Calculated properties

Q: What does ωB97M-V//ωB97X-D3(BJ) give for the dipolar dissociation (DD) channel e⁻ + MoO2Br2 → Br⁻ + [MoO2Br]⁺ + e⁻ (gas phase) (remark: not checked against measurements)?
A: The thermochemical threshold energy at 0 K is 9.48 eV.

Q: What does r2SCAN-D4//ωB97X-D3(BJ) give for the dipolar dissociation (DD) channel e⁻ + IrF2 → F⁻ + [IrF]⁺ + e⁻ (gas phase) (remark: not checked against measurements)?
A: The thermochemical threshold energy at 0 K is 10.98 eV.

Task: estimate the B2GP-PLYP-D3(BJ)//ωB97X-D3(BJ) result for the gas-phase dissociative ionization e⁻ + AlMe(OH) → Al(OH) + CH3⁺ + 2 e⁻ (remark: not checked against measurements).
Answer: thermochemical threshold energy at 0 K 11.16 eV

Q: What does B2GP-PLYP-D3(BJ)//ωB97X-D3(BJ) give for the dissociative attachment of a free electron to SnCl3(OH) (gas phase, products SnCl2(OH)⁻ and Cl) (remark: not checked against measurements)?
A: The thermochemical threshold energy at 0 K is -0.31 eV.

Q: What does ωB97M-V//ωB97X-D3(BJ) give for the gas-phase dissociative ionization e⁻ + LaH(vinyl)2 → La(vinyl)2⁺ + H + 2 e⁻ (remark: not checked against measurements)?
A: The thermochemical threshold energy at 0 K is 7.79 eV.

Task: estimate the r2SCAN-D4//ωB97X-D3(BJ) result for the gas-phase dissociative ionization e⁻ + GaMe2(OiPr) → GaMe(OiPr) + CH3⁺ + 2 e⁻ (remark: not checked against measurements).
Answer: thermochemical threshold energy at 0 K 13.07 eV

Task: estimate the r2SCAN-D4//ωB97X-D3(BJ) result for the gas-phase dissociative electron attachment e⁻ + SiH(OMe)2 → SiH(OMe)⁻ + OCH3 (remark: not checked against measurements).
Answer: thermochemical threshold energy at 0 K 2.81 eV

Q: What does B2GP-PLYP-D3(BJ)//ωB97X-D3(BJ) give for the gas-phase ion-pair formation e⁻ + Hf(MeCp)2Me(OMe) → Hf(MeCp)Me(OMe)⁺ + MeCp⁻ + e⁻ (remark: not checked against measurements)?
A: The thermochemical threshold energy at 0 K is 8.30 eV.

Task: estimate the r2SCAN-D4//ωB97X-D3(BJ) result for the gas-phase dissociative electron attachment e⁻ + SeMeCl → SeMe⁻ + Cl (remark: not checked against measurements).
Answer: thermochemical threshold energy at 0 K 0.99 eV

Task: estimate the PBE0-D3(BJ)//ωB97X-D3(BJ) result for the gas-phase dissociative electron attachment e⁻ + Mo(NtBu)2Me2 → Mo(NtBu)Me2 + NtBu⁻ (remark: not checked against measurements; the double hybrid and the other functionals disagree).
Answer: thermochemical threshold energy at 0 K 4.74 eV

Task: estimate the ωB97M-V//ωB97X-D3(BJ) result for dissociative electron ionisation of an isolated WOF molecule into WF⁺, atomic oxygen and 2 outgoing electrons (remark: not checked against measurements).
Answer: thermochemical threshold energy at 0 K 15.60 eV

Q: What does PBE0-D3(BJ)//ωB97X-D3(BJ) give for electron-attachment-induced CO loss from gas-phase Ni(CO)(PH3) giving Ni(PH3)⁻ (remark: not checked against measurements; the double hybrid and the other functionals disagree)?
A: The thermochemical threshold energy at 0 K is 1.70 eV.

Task: estimate the ωB97M-V//ωB97X-D3(BJ) result for the gas-phase dissociative ionization e⁻ + AlCl3(PMe3) → AlCl2(PMe3) + Cl⁺ + 2 e⁻ (remark: not checked against measurements).
Answer: thermochemical threshold energy at 0 K 18.38 eV

Q: What does CCSD(T)//ωB97X-D3(BJ) give for the gas-phase dissociative electron attachment e⁻ + CH2Cl2 → CH2Cl + Cl⁻ (remark: not checked against measurements)?
A: The thermochemical threshold energy at 0 K is -0.21 eV.

Q: What does PBE0-D3(BJ)//ωB97X-D3(BJ) give for the production of NH2⁻ plus MgH by dissociative attachment of a free electron to vapor-phase MgH(NH2) (remark: not checked against measurements)?
A: The thermochemical threshold energy at 0 K is 2.86 eV.

Task: estimate the PBE0-D3(BJ)//ωB97X-D3(BJ) result for the Br⁻ + GeOBr⁺ (rearranged) ion-pair channel of gas-phase GeOBr2 under electron impact (remark: not checked against measurements).
Answer: thermochemical threshold energy at 0 K 8.40 eV

Q: What does PBE0-D3(BJ)//ωB97X-D3(BJ) give for the dissociative attachment of a free electron to MoO2(OH) (gas phase, products MoO(OH)⁻ and O) (remark: not checked against measurements)?
A: The thermochemical threshold energy at 0 K is 5.28 eV.

Task: estimate the ωB97M-V//ωB97X-D3(BJ) result for the gas-phase dissociative ionization e⁻ + Mg(iPr-amd)2 → Mg(iPr-amd)⁺ + iPr-amd + 2 e⁻ (iPr-amd: N,N'-diisopropylacetamidinato) (remark: not checked against measurements).
Answer: thermochemical threshold energy at 0 K 10.23 eV

Q: What does CCSD(T)//ωB97X-D3(BJ) give for the gas-phase dissociative ionization e⁻ + SiMe3(SH) → SiMe3 + SH⁺ + 2 e⁻ (remark: not checked against measurements)?
A: The thermochemical threshold energy at 0 K is 14.38 eV.

Task: estimate the ωB97M-V//ωB97X-D3(BJ) result for the gas-phase dissociative electron attachment e⁻ + SiCpMe → SiCp + CH3⁻ (remark: not checked against measurements).
Answer: thermochemical threshold energy at 0 K 2.96 eV

Task: estimate the ωB97M-V//ωB97X-D3(BJ) result for the gas-phase ion-pair formation e⁻ + AlCl(NEt2) → Al(NEt2)⁺ + Cl⁻ + e⁻ (remark: not checked against measurements).
Answer: thermochemical threshold energy at 0 K 7.29 eV

Task: estimate the PBE0-D3(BJ)//ωB97X-D3(BJ) result for the gas-phase dissociative ionization e⁻ + Mo(CO)4(N2) → Mo(CO)4 + N2⁺ + 2 e⁻ (remark: not checked against measurements).
Answer: thermochemical threshold energy at 0 K 16.61 eV

Q: What does B2GP-PLYP-D3(BJ)//ωB97X-D3(BJ) give for the dissociative attachment of a free electron to IrHF3 (gas phase, products IrHF2⁻ and F) (remark: not checked against measurements)?
A: The thermochemical threshold energy at 0 K is 0.34 eV.

Task: estimate the r2SCAN-D4//ωB97X-D3(BJ) result for the gas-phase dissociative electron attachment e⁻ + Pt(OH)2 → Pt(OH)⁻ + OH (remark: not checked against measurements; a ground state's spin is unsure).
Answer: thermochemical threshold energy at 0 K 1.93 eV

Q: What does ωB97M-V//ωB97X-D3(BJ) give for the gas-phase electron-impact dissociative ionization Mo(CO)(N2) + e⁻ → N2⁺ + Mo(CO) + 2e⁻ (remark: not checked against measurements; unsure, as CCSD(T) disagrees; a ground state's spin is unsure)?
A: The thermochemical threshold energy at 0 K is 16.62 eV.

Q: What does CCSD(T)//ωB97X-D3(BJ) give for the gas-phase dissociative ionization e⁻ + GaMe3(C2H4) → GaMe2(C2H4)⁺ + CH3 + 2 e⁻ (remark: not checked against measurements)?
A: The thermochemical threshold energy at 0 K is 8.70 eV.

Q: What does ωB97M-V//ωB97X-D3(BJ) give for H⁻ production by DEA to gas-phase Si(O)H with SiO as the neutral fragment (remark: not checked against measurements)?
A: The thermochemical threshold energy at 0 K is 0.05 eV.

Task: estimate the ωB97M-V//ωB97X-D3(BJ) result for the dissociative attachment of a free electron to MnF3 (gas phase, products MnF2⁻ and F) (remark: not checked against measurements).
Answer: thermochemical threshold energy at 0 K 1.91 eV

Q: What does r2SCAN-D4//ωB97X-D3(BJ) give for the gas-phase ion-pair formation e⁻ + Mo(C6H6) → Mo⁻ + C6H6⁺ + e⁻ (remark: not checked against measurements)?
A: The thermochemical threshold energy at 0 K is 9.38 eV.

Task: estimate the r2SCAN-D4//ωB97X-D3(BJ) result for electron-attachment-induced OH loss from gas-phase TaO(OH)3 giving TaO(OH)2⁻ (remark: not checked against measurements).
Answer: thermochemical threshold energy at 0 K 4.47 eV

Q: What does B2GP-PLYP-D3(BJ)//ωB97X-D3(BJ) give for the dipolar dissociation (DD) channel e⁻ + NbCl4(NCO) → Cl⁻ + [NbCl3(NCO)]⁺ + e⁻ (gas phase) (remark: not checked against measurements)?
A: The thermochemical threshold energy at 0 K is 7.01 eV.

Task: estimate the PBE0-D3(BJ)//ωB97X-D3(BJ) result for the gas-phase ion-pair formation e⁻ + Y(iPr-fmd) → Y⁺ + iPr-fmd⁻ + e⁻ (iPr-fmd: N,N'-diisopropylformamidinato) (remark: not checked against measurements; a ground state's spin is unsure).
Answer: thermochemical threshold energy at 0 K 8.88 eV